First-principles data

## CdFeIn5 (space group No. 40)
DFT (LDA) results
net magnetization: 0.3 μ_B/atom

## Co8Nb (space group No. 139)
DFT (PBEsol) results
net magnetization: 1.1 μ_B/atom

## Ru2Ir9Co (space group P4/mmm)
optPBE-vdW results
remark: doubtful
net magnetization: 0.0 μ_B/atom

## CoRh2W (space group No. 40)
DFT (r2SCAN) results
net magnetization: 0.3 μ_B/atom

## BaMoSe3 (space group P63/mmc), at 4 GPa
DFT (PBEsol) results
net magnetization: 0.2 μ_B/atom

## CoFe2Ni3 (space group No. 8)
DFT (PBEsol) results
net magnetization: 1.4 μ_B/atom

## CoNiSi2V2 (space group No. 115), under biaxial strain of +0.5% in the (001) plane
DFT (PBEsol) results
remark: doubtful
net magnetization: 0.1 μ_B/atom

## Cu2GaMn (space group No. 216)
DFT (LDA) results
net magnetization: 0.8 μ_B/atom